| crystal | symmetry | case | theory | remark | a_iso(²⁷Al) [MHz] | ²⁷Al anisotropic hyperfine constant b (A∥ = a + 2b) [MHz] |
|---|---|---|---|---|---|---|
| AlN | - | platinum dopant on an aluminum site, charge 0, spin 3/2, about C3v symmetry, nucleus: Al with 4 N at 1.89 to 1.91 Å, 5.02 Å from the atom with the most spin | r²SCAN on HSE06 geometries | the isotropic part lacks core polarization | 3.01 | 0.45 |
| α-Al2O3 | R-3c | copper–carbon defect pair (Cu_{i}–C_{O}), charge 0, spin 1/2, about C1 symmetry, nucleus: Al with 5 O at 1.84 to 2.12 Å, 1 C at 1.93 Å and 1 Cu at 2.21 Å, 2.21 Å from the atom with the most spin | PBEsol on HSE06 geometries | the isotropic part lacks core polarization | 15.3 | 2.87 |